Computed values

OH-terminated amorphous HfO2 (6.7 OH nm⁻²), reaction O-H* + HfCl4 → O-HfCl3* + HCl at a full inhibitor layer of HCOOH (bound by HCOOH + OH* → CHO2* + H2O; 6.7 per nm²), less one molecule per cell,, cell footprint 1.19 nm², gas pressure set to 10 Pa by transition-state theory on HSE06-D3(BJ)//r²SCAN+rVV10 (remark: not checked against measurements; from a constrained structure, not a true saddle; one patch of a glass that a learned potential made; other bonds change too; with estimated vibrations) => log10 of the net rate per site in s⁻¹, ignoring competing reactions (150 °C) -15.9, log10 of the net rate per site in s⁻¹, ignoring competing reactions (250 °C) -11.3, log10 of the net rate per site in s⁻¹, ignoring competing reactions (350 °C) -9.6
gaseous MoCp(OH), name: (cyclopentadienyl)(hydroxo)molybdenum by PBE0-D3(BJ)//ωB97X-D3(BJ) (remark: the singlet is spin-contaminated, so the true gap is probably about twice this) => electronic energy of the singlet relative to the triplet 0.24 eV